First-principles data

AlF on Mo(321) by detailed balance with unit sticking on rev-vdW-DF2 (remark: this method missed its lab check on binding energies) => log10 of the thermal desorption rate constant k_des in s⁻¹ at 200 °C -16.3, log10 of the thermal desorption rate constant k_des in s⁻¹ at 300 °C -10.7, log10 of the thermal desorption rate constant k_des in s⁻¹ at 400 °C -6.9
bare Ru(0001), ordered monolayer of the amine C6H7N (R-NH2 → RNH2*, R = phenyl), 3.97 molecules per nm², 2 per cell by rev-vdW-DF2 (remark: this kind of calculation missed its lab check) => film thickness from the topmost atom of the uncoated substrate to the topmost atom of the monolayer, ignoring hydrogen 5.3 angstrom
Cl-terminated Ge(001)-(2×1) except at the reaction site, reaction Ge2H6(g) → GeH3* + GeH3* (dissociative adsorption) at the two atoms of one dimer (bare Ge and bare Ge), 2.56 nm² supercell by transition-state theory on rev-vdW-DF2//r2SCAN+rVV10 (remark: r2SCAN+rVV10 missed its lab check on barriers; a lower path may exist) => log10(rate/s⁻¹) per free site from the gas at 1 Torr, 300 °C -0.9, log10(rate/s⁻¹) per free site from the gas at 1 Torr, 400 °C -0.5, log10(rate/s⁻¹) per free site from the gas at 1 Torr, 500 °C -0.2, log10(k/s⁻¹) from the adsorbed state at 300 °C 3.9, log10(k/s⁻¹) from the adsorbed state at 400 °C 5.2, log10(k/s⁻¹) from the adsorbed state at 500 °C 6.1
bare amorphous HfO2, MoCl5 adsorbed on a full inhibitor layer of (dimethylamino)trimethylsilane (bound by SiMe3(NMe2) → SiC3H9* + C2H6N*; 0.8 per nm²), 1.19 nm² cell, gas at 10 Pa by transition-state theory on r2SCAN+rVV10 (remark: not checked against measurements; one patch of a glass that a learned potential made; with estimated vibrations) => common logarithm of the fraction of sites occupied by the intact molecule at equilibrium at 400 °C, disregarding reactions 0.0
polar orthorhombic (Pca21) ZrO2 with Ba on 3.12% of the cation sites and compensating vacancies on 1.56% of the O sites, (001) film at +2% biaxial strain, one quasi-random Zr31BaO63 cell by HSE06 on r2SCAN+rVV10 geometries (remark: not checked against measurements) => theoretical VBM–CBM gap (counting any defect levels) 5.14 eV
clean W(110), reaction [C4H11O3P]* + Ru(tmm)(CO)3 → [C4H11O3P]Ru(tmm)(CO)2* + CO (Ru(tmm)(CO)3 = tricarbonyl(trimethylenemethane)ruthenium) at a full inhibitor layer of butylphosphonic acid (bound by BuPO3H2 → PC4H10O3* + ½ H2; 5.4 per nm²), surface cell area 1.48 nm² by r2SCAN+rVV10 (remark: not checked against measurements; from a constrained structure, not a true saddle) => TS energy relative to separated reactants 6.18 eV, reaction barrier from the adsorbed state 6.66 eV
aqueous-phase Ge(OSiH3)3-SiH3, prior to attack on the bond marked by the dash by ωB97M-V/SMD//B3LYP-D4 => Ge-Si WBO (bond to leaving group) 0.91, IAO net charge q(Ge) of the central atom 1.32 e, IAO charge q(Si) of the leaving atom 0.48 e, highest occupied MO energy -10.519 eV, LUMO energy level (E_LUMO, potentially a diffuse state) 0.756 eV
oxygen vacancy (V_O) in low-density amorphous InGaZnO4 (ρ = 4.75 g/cm³), N = 168 atoms, sample 4 by HISS (remark: a learned potential made the glass; not checked against measurements; corrected for the glass's own relaxation) => long-range diffusion barrier relative to the most stable site, q = +2 1.61 eV
the aqueous cleavage of the Si-O bond of Si(OH)3-OAl(OH)3⁻ (a cluster model of a silicate of Al) by water (helped by H3PO4), 3 further explicit waters, etchant at 1 mol/L, associative path by r2SCAN-D4/SMD//B3LYP-D4 (remark: this method missed its lab check; in ωB97M-V/SMD it lies below a neighboring minimum, so is no barrier from that side; includes the metal's uptake of water; the metal may hold too few waters; forms with a further bridge, which can be much lower, were left out) => G(TS2) − G(separated reactants) for H transfer at 25 °C 37.8 kJ/mol
amorphous In-Ga-Zn oxide (In:Ga:Zn = 2:1:1), O atom (of those within 4 Å) whose 1s level changes most at an O vacancy (charge +2) by HSE06 on r2SCAN geometries (remark: such values missed their lab check; a learned potential made the glass; some sites aren't minima in HSE06; some sites include a lasting rearrangement of the glass) => mean absolute nuclear quadrupole coupling constant C_Q of oxygen-17 across 26 sites 3.77 MHz, ¹⁷O C_Q magnitude (min of 26 sites) 0.39 MHz, maximum magnitude of the ¹⁷O quadrupolar coupling constant C_Q over 26 sites 6.75 MHz, 1σ spread in the magnitude of C_Q(¹⁷O) across 26 sites 1.55 MHz, ¹⁷O NMR quadrupolar coupling magnitude abs(C_Q), averaged over the 3 sites with 2 O–In and 1 O–Ga bonds each 5.54 MHz, size of the quadrupole coupling C_Q of ¹⁷O (mean over the 3 sites where it's bonded to 2 In, 1 Ga and 1 Zn) 3.57 MHz
dimerized Si(100)-(2×1) slab with one Si–OH and one Si–H bond per dimer (all Si–OH on the same side of the row), band of the Si-H stretch of SiH bonded to three Si (4 modes per cell), 1.2 nm² surface cell by rev-vdW-DF2 => intensity-weighted ⟨ν̃_harm⟩ 2077 cm^-1
single Ti adatom on a suspended Sb monolayer with the buckled hexagonal structure by hybrid DFT (HSE06) (remark: such sites, shapes and spins missed their lab check) => total spin moment, charge state +1 1 μB, nearest-neighbor distance of the Ti atom (to Sb) in the +1 charge state 2.74 angstrom, Bader (QTAIM) charge of the Ti atom, q = +1 1.26 e, total spin moment, charge state 0 2 μB, nearest-neighbor distance of the Ti atom (to Sb) in the 0 charge state 2.71 angstrom, Bader (QTAIM) charge of the Ti atom, q = 0 1.14 e